When MnPd4Al3(0001) [No. 166] is calculated with DFT-r2SCAN, the surface energy γ is 1.58 J/m^2.
We ran DFT-HSE06 on CsCdAuS2 [No. 67] and found that its computed E_gap is 3.08 eV. In the lab, CsCdAuS2 (orthorhombic) shows a band gap of 3.06 eV.
We ran DFT-r2SCAN on the (210) surface of LiCaBi [Pnma] and found that its ionisation energy is 4.21 eV.
When Zr4Al3Ge [No. 25] is calculated with DFT-r2SCAN, the ΔHf is -0.62 eV/atom.
We ran r2SCAN+rVV10 on a neutral S vacancy defect in HgGeS [No. 59] (S-rich conditions) and found that its ΔEf is 1.95 eV.
When Mg4RhAg3 [P4/mmm] is calculated with r2SCAN+rVV10, the elongation of the equilibrium morphology is 1, the flatness of the crystal's equilibrium form is 1.16, the fraction of the Wulff shape covered by the predominant {hkl} family is 40 %, the area-weighted mean surface energy from the Wulff construction is 1.292 J/m^2, the formation energy of a 5 nm nanoparticle is -0.103 eV/atom and the Wulff crystal sphericity is 0.95.
We ran r2SCAN+rVV10 on AgCdInS3 [No. 8] and found that its compression modulus is 62 GPa.
When ScInS3 [No. 36] is calculated with r2SCAN+rVV10, the average volume per atom is 23.3 Å³/atom.